First-principles data

DFT-r2SCAN gives a (100) slab of In2Si2O7 [P21/c, monoclinic] a specific surface energy of 1.31 J/m2.
phonons alone in r²SCAN, at 300 K gives Ti2Ge3Si [Pmma] an electron MFP at 300 K (r²SCAN, incl. SOC correction if any) of 11.8 nm and a ρph(300 K) from r2SCAN with any SOC correction of 23.53 μΩ cm.
Boltzmann equation in r²SCAN, with Ba's mass set to 226 gives Ba8In8O19 [Cm, monoclinic] (temperature: 300, mass of: Ba, mass: 226.0) a r2SCAN Boltzmann-transport lattice thermal conductivity κ_lat at 300 K, averaged over x, y and z, with the mass of one element artificially changed of 1.79 W m-1 K-1, a r2SCAN Boltzmann-transport lattice thermal conductivity κl along the best-conducting direction at 300 K after mass substitution on one element of 2.04 W m-1 K-1, a lowest directional κL at 300 K (r2SCAN, phonon BTE, mass of one element altered) of 1.58 W m-1 K-1, a lattice thermal conductivity anisotropy κ_max/κ_min at 300 K with one element's mass changed (BTE, r2SCAN) of 1.29, a κ_lat (avg., isotopically pure, 300 K, r2SCAN-BTE, mass of one element modified) of 1.79 W m-1 K-1 and a mean relative phonon linewidth at 300 K (BTE, r2SCAN, one element's mass changed) of 3.99 %.
DFT-r2SCAN predicts that Hf2Te [C2/m, monoclinic] has a degree of current spin polarization (negative when minority-spin dominated) of 0.00 %, a lowest intraband plasma frequency over all polarization directions of 1.50 eV, a maximum plasma frequency over all directions of 2.88 eV, a resistivity–MFP product of 32.3 10⁻¹⁶ Ω m², a resistivity times electron mean free path along the axis where the product is smallest of 19.5 10⁻¹⁶ Ω m² and a resistivity × electron MFP, worst axis of 56.9 10⁻¹⁶ Ω m².